Calculated properties

- KH₂C₁₀O₈S₄ (space group P-1, #2): r2SCAN average on-site IFC (K) 38 N/m, average on-site IFC (H) 110 N/m, average on-site IFC (C) 699 N/m, average on-site IFC (O) 444 N/m, average on-site IFC (S) 314 N/m
- Cs₃MnO₃ (space group P-1, #2): r2SCAN+U average on-site IFC (Cs) 46 N/m, average on-site IFC (Mn) 305 N/m, average on-site IFC (O) 121 N/m
- ordered Hg₀.₅Cd₀.₅S₂C₂N₂ (space group I-4, #82): r2SCAN average on-site IFC (Hg) 69 N/m, average on-site IFC (Cd) 132 N/m, average on-site IFC (C) 773 N/m, average on-site IFC (N) 643 N/m, average on-site IFC (S) 220 N/m
- Te2SO7 (space group Pmn21): r2SCAN+rVV10 average on-site IFC (Te) 361 N/m, average on-site IFC (S) 1162 N/m, average on-site IFC (O) 288 N/m
- Ni3B (space group Cmcm): r2SCAN average on-site IFC (Ni) 179 N/m, average on-site IFC (B) 162 N/m
- Heusler Au₂InSc: r2SCAN average on-site IFC (Sc) 92 N/m, average on-site IFC (Au) 54 N/m, average on-site IFC (In) 91 N/m
- B₃Ca₄DyO₁₀ (space group Cm, #8): r2SCAN average on-site IFC (Ca) 143 N/m, average on-site IFC (Dy) 228 N/m, average on-site IFC (B) 626 N/m, average on-site IFC (O) 291 N/m
- Cd₂SeTe₂Zn (space group Cmc2₁, #36): r2SCAN+rVV10 average on-site IFC (Cd) 80 N/m, average on-site IFC (Zn) 88 N/m, average on-site IFC (Te) 112 N/m, average on-site IFC (Se) 122 N/m
- red lead (space group Pbam, #55): r2SCAN average on-site IFC (Pb) 179 N/m, average on-site IFC (O) 124 N/m
- barium zirconate (space group I4/mcm, #140): r2SCAN average on-site IFC (Ba) 91 N/m, average on-site IFC (Zr) 342 N/m, average on-site IFC (O) 154 N/m
- ordered Rb₁.₅K₀.₅NaBi (space group P3m1, #156): r2SCAN+rVV10 average on-site IFC (Rb) 23 N/m, average on-site IFC (K) 20 N/m, average on-site IFC (Na) 22 N/m, average on-site IFC (Bi) 40 N/m
- Ag₂GeS₂Se₂Sr (space group C2, #5): r2SCAN average on-site IFC (Ag) 52 N/m, average on-site IFC (Sr) 40 N/m, average on-site IFC (Ge) 238 N/m, average on-site IFC (Se) 114 N/m, average on-site IFC (S) 113 N/m
- half-Heusler FeSbV: r2SCAN average on-site IFC (V) 131 N/m, average on-site IFC (Fe) 185 N/m, average on-site IFC (Sb) 200 N/m
- CrNiO₅P (space group C2/c, #15): r2SCAN+U average on-site IFC (Ni) 210 N/m, average on-site IFC (Cr) 373 N/m, average on-site IFC (P) 1004 N/m, average on-site IFC (O) 340 N/m
- basic lead chromate (space group C2/m, #12): r2SCAN average on-site IFC (Pb) 109 N/m, average on-site IFC (Cr) 964 N/m, average on-site IFC (O) 216 N/m
- MnNiO₇P₂ (space group C2, #5): r2SCAN+U average on-site IFC (Ni) 176 N/m, average on-site IFC (Mn) 138 N/m, average on-site IFC (P) 1001 N/m, average on-site IFC (O) 364 N/m
- samarium oxybromide (space group P4/nmm, #129): r2SCAN+rVV10 average on-site IFC (Sm) 217 N/m, average on-site IFC (O) 192 N/m, average on-site IFC (Br) 55 N/m
- CaMn₈S₁₆ (space group P-3m1, #164): r2SCAN+rVV10 average on-site IFC (Ca) 78 N/m, average on-site IFC (Mn) 187 N/m, average on-site IFC (S) 115 N/m
- Cs₂IrKO₆ (space group Fm-3m, #225): r2SCAN average on-site IFC (Cs) 33 N/m, average on-site IFC (K) 56 N/m, average on-site IFC (Ir) 922 N/m, average on-site IFC (O) 205 N/m
- NdTa7O19 (space group P-6c2): r2SCAN average on-site IFC (Nd) 179 N/m, average on-site IFC (Ta) 488 N/m, average on-site IFC (O) 246 N/m
- Ca₂Se₄SnSr (space group P2/m, #10): r2SCAN+rVV10 average on-site IFC (Sr) 86 N/m, average on-site IFC (Ca) 73 N/m, average on-site IFC (Sn) 47 N/m, average on-site IFC (Se) 73 N/m
- Ge₂PrRh₂ (space group I4/mmm, #139): r2SCAN average on-site IFC (Pr) 94 N/m, average on-site IFC (Rh) 183 N/m, average on-site IFC (Ge) 164 N/m
- FePS (space group Pmn2₁, #31): r2SCAN average on-site IFC (Fe) 270 N/m, average on-site IFC (P) 222 N/m, average on-site IFC (S) 227 N/m
- F₆Sn₂Zn (space group P2₁/c, #14): r2SCAN average on-site IFC (Zn) 182 N/m, average on-site IFC (Sn) 185 N/m, average on-site IFC (F) 95 N/m